Calculated properties

CuAuF5 (space group P-1); r²SCAN; mass density: 6.16 g/cm³; formation energy with respect to competing phases: -2 meV per atom; cohesive energy of the solid: 3.14 eV atom⁻¹
ScAl31Sb16P16 (space group C2, monoclinic); HSEsol; calculated band gap: 1.74 eV
MnCo2Ga4 (space group P4/mmm), (101) surface; r²SCAN; work function: 4.28 eV
scandium nickel germanide Sc2Ni2Ge3 (space group Cmcm, orthorhombic); r²SCAN; atomic volume: 15.7 Å^3/atom
niobium gallium germanide NbGaGe (space group Cmcm, orthorhombic); r²SCAN; shear modulus: 96 GPa; modulus of elasticity: 235 GPa
Zr3AsO (space group Cmcm), (131) surface; r²SCAN; surface energy per unit area: 1.44 J/m^2
CaPd3Bi2 (space group C2/m), (20-1) surface; the study of adsorption in HSE06 (starting from r2SCAN's structures); HSE06 adsorption energy of H: 0.10 eV; HSE06 adsorption energy of S: -1.25 eV; HSE06 adsorption energy difference ΔE_H* − ΔE_S*: 1.35 eV
Ag8Pt(BC4N4)7(CN)4 (space group P1, triclinic); r²SCAN (remark: the magnetic order is undecided); maximum on-site magnetic moment: 0.30 μB; magnetic polarization J: 0.01 T; energy by which FM order is favored over the best competing order: 0.0 meV per magnetic atom
Cu-Au-Al compound CuAu6Al2 (space group Fmmm, orthorhombic); r2SCAN+rVV10; calculated band gap: 0.00 eV
hafnium monoboride (space group Cmcm, orthorhombic); r²SCAN; heat of formation: -0.79 eV atom⁻¹ [lab value: HfB (phase not stated): formation enthalpy -47 kcal/mol (298 K)]
Sb2Si3O9 (space group P6_3/m, hexagonal); HSE; calculated smallest valence-to-conduction band separation at the same k-point: 5.76 eV
zinc manganese oxide Zn2MnO4 (space group Pbam, orthorhombic), (010) face; r²SCAN; surface energy per unit area: 0.94 J/m^2
CrVO4-type titanium(III) phosphate, (110) face; r2SCAN+U; energy of adsorption Ead of H bound to an anion: -0.43 eV
La12Ag3CuGe4S28 (space group P3), (10-11) surface; r²SCAN (remark: perhaps lowered by a distortion); surface energy per unit area: 0.71 J/m^2
strontium niobium oxide Sr7Nb6O21 (space group R-3, rhombohedral), C interstitial defect (C_i); r²SCAN; E_bind (single C interstitial): -3.33 eV; volume occupied by a single inserted C atom: 4.8 Å³; change in total magnetic moment of the cell on adding one C atom: 0.00 μB
silica (space group Fd-3m, cubic); r²SCAN; bulk elastic modulus: 157 GPa [lab value: SiO2 (amorphous, fused silica): bulk modulus 36.6 GPa]